DFT results

1. bcc Mo(100) roughened by 0.25 monolayer of its own atoms on random lattice sites, mean over 2 configurations, 159 Å² surface unit cell: r2SCAN meta-GGA (remark: not checked against measurements; the bare face reconstructs in this cell) fraction of reflected electrons that keep their in-plane wavevector 0.48, fraction of electrons reflected into another band 0.42